formula & space group & method & result \\
\hline
CuFe2S6 & Pmn21 & r²SCAN+rVV10 & calculated band gap 0.00 eV \\
cubic Y$_{3}$PbB (110) surface & Pm$\bar{3}$m & r²SCAN & surface energy 1.23 J/m² \\